Al4Cu4Te3SeS4 (space group P1) | r2SCAN-L (remark: doubtful: it includes the strain energy of another functional's geometry) | energy of formation -0.67 eV per atom
ZrNb2CN2 (space group P-3m1) | DFT-HSE06 (remark: doubtful: it includes the strain energy of another functional's geometry) | energy of formation -1.21 eV per atom
Pt2NiZr5 (space group P-4m2) | DFT-r2SCAN | energy of formation -0.58 eV per atom
ZrTi2Ir2RhIn3 (space group Amm2) | DFT-HSE06 | energy of formation -0.71 eV per atom
HfNbInC (space group P-3m1) | DFT-r2SCAN | energy of formation -0.70 eV per atom
AlIn5N4P2 (space group P3m1) | GAM (remark: doubtful: it includes the strain energy of another functional's geometry) | energy of formation 0.31 eV per atom
Fe5Si3 (space group Cmmm) | DFT-PBEsol | energy of formation -0.53 eV per atom [observed: Fe5Si3 (P63/mcm): formation enthalpy = -245 kJ/mol (298 K)]
NiPdCo6 (space group P3m1) | r2SCAN+rVV10 (remark: doubtful: it includes the strain energy of another functional's geometry) | energy of formation 0.05 eV per atom
ZrS2IBr (space group P-1) | r2SCAN+D3(BJ) | energy of formation -1.42 eV per atom
Zr4AuAg (space group P4/mmm) | PET-OMAD-S (machine-learned potential) | energy of formation -0.27 eV per atom
La2Au2Al (space group P4/mbm) | DFT-r2SCAN | energy of formation -0.77 eV per atom
Y3Pd4Ga4 (space group Immm) | DFT-PBEsol | energy of formation -0.88 eV per atom
Sc4S (space group R-3m) | r2SCAN+rVV10 | energy of formation -0.83 eV per atom
Ba3NiRu2Ir3Sb5As (space group P1) | DFT-HSE06 (remark: doubtful: it includes the strain energy of another functional's geometry) | energy of formation -0.61 eV per atom
GeGaSbSe (space group P3m1) | optB86b-vdW (remark: doubtful: it relaxed to a cell whose proportions differ from the given one's by over 8%) | energy of formation -0.21 eV per atom
Rh2CeB2C (space group I4/mmm) | DFT-r2SCAN | energy of formation -0.71 eV per atom
InCuSc (space group P-62m) | DFT (LDA) (remark: doubtful: it includes the strain energy of another functional's geometry) | energy of formation -0.40 eV per atom
ordered Sn0.5Ge0.5Se2 (space group P1) | WC (remark: doubtful: it includes the strain energy of another functional's geometry) | energy of formation -0.19 eV per atom
ZrCoGe (space group Pnma) | optPBE-vdW (remark: doubtful: it includes the strain energy of another functional's geometry) | energy of formation -0.69 eV per atom
AlNiPdHf (space group P63mc) | DFT-PBEsol | energy of formation -0.72 eV per atom
PtIrMg4Si2 (space group P-6m2) | DFT-HSE06 (remark: doubtful: it includes the strain energy of another functional's geometry) | energy of formation -0.71 eV per atom
Sr2Au2Bi (space group Cmmm) | WC (remark: doubtful: it includes the strain energy of another functional's geometry) | energy of formation -0.81 eV per atom
AlInPSb (space group P3m1) | PBEsol+D3(BJ) (remark: doubtful: it includes the strain energy of another functional's geometry) | energy of formation -0.08 eV per atom
TiSiO4 (space group P-421m) | MACE-MPA-0+D3(BJ) (machine-learned potential) | energy of formation -3.01 eV per atom